DFT results

Formula & System & Method & Remark & Gallium 2p3/2 ionisation energy referred to the adsorbate-free surface's vacuum level after calibration against a single measured line [eV] \\
\hline
bare a-InGaZnO$_{4}$ & surface Ga atom (bonded to 3 O, and to F of the adsorbate; 1.2 Å below the adsorbate-free surface's top heavy atom) beside intact adsorbed WF6, coverage 0.86 per nm² & HSE06 ΔSCF on r²SCAN+rVV10 geometries & its lab check passed, but had no case like this; one small patch, and a learned potential made the glass; partly dissociated, with a bond stretched by over 18%; its calibration, in a metal, may not carry over; a bond of the surface opens & 1124.30 \\